Computed values

Rh3Pd3Zn3In2Ga (Cmm2) / HSE / E_f: -0.70 eV per atom
ordered Bi2S0.5Se0.5Te2 (Cm) / rVV10 / E_f: -0.27 eV per atom
Zr2AgZn intermetallic (Pmm2) / HSE (remark: doubtful: it includes the strain energy of another functional's geometry) / E_f: -0.07 eV per atom
GaAl7N4Sb4 (R3m) / PET-OMAD-S (machine-learned potential) / E_f: -0.51 eV per atom
Hg2Zn3S2Te3 (R3m) / r²SCAN / E_f: -0.44 eV per atom
Na2ThBr3Cl3 (P31m) / LDA / E_f: -2.04 eV per atom
Nb3Au intermetallic (Pm-3n) / GGA-PBEsol / E_f: -0.14 eV per atom
Cu2TlGaSe4 (I-42m) / MACE-MPA-0+D3(BJ) (machine-learned potential) / E_f: -0.33 eV per atom
ordered KLiSe0.5S0.5 (Imma) / PET-OMAD-S (machine-learned potential) / E_f: -1.24 eV per atom
thortveitite-type scandium pyrogermanate / optB86b-vdW (remark: doubtful: it includes the strain energy of another functional's geometry) / E_f: -2.73 eV per atom
ordered In0.5Ga0.25Al0.25Sb0.5P0.5 (P1) / GGA-PBEsol / E_f: -0.20 eV per atom
ZnNiP (zinc nickel phosphide) (I4/mmm) / GGA-PBEsol / E_f: -0.37 eV per atom